With r²SCAN, we obtain for Cu2Zr2Si3 (space group #63) an E_form of -0.6 eV per atom.
Calculations on Cu3La (space group #63) with r²SCAN yield an E_form of -0.1 eV per atom.
Calculations on SnFeMn6N2 (space group #225) with r²SCAN yield an E_form of -0.3 eV per atom.
Calculations on Pd3Te2 (space group #155) with revTPSS yield an E_form of -0.3 eV per atom.
With r²SCAN, we obtain for Mo6CsSe7 (space group #148) an E_form of -0.8 eV per atom.
Calculations on Mg3Pd3Au2 (space group Pmmm) with r²SCAN yield an E_form of -0.6 eV per atom.
With r2SCAN+rVV10, we obtain for CeBa6O8 (space group #225) an E_form of -3.0 eV per atom.
Calculations on Au3Dy3As4 (space group #220) with r²SCAN yield an E_form of -1.0 eV per atom.
Calculations on SrLiBS3 (space group #62) with r2SCAN+rVV10 yield an E_form of -1.5 eV per atom.
Calculations on Co14FeMn (space group #65) with r²SCAN yield an E_form of -0.1 eV per atom.
Calculations on AuMgY (space group #189) with r²SCAN yield an E_form of -0.7 eV per atom.
With r²SCAN, we obtain for Li3Cu4CoO8 (space group C2/m) an E_form of -1.2 eV per atom.